* K2CdSiSe4 (I-4, No. 82), bismuth-on-cadmium substitution, 1 in every 4 substituted: DFT-PBE (remark: doubtful) unit-cell edge length c 8.807 Å
* Hf2ZrS6 (C2/m, No. 12), nanosheet, 1L: PBE0@PBE calculated direct band gap 2.926 eV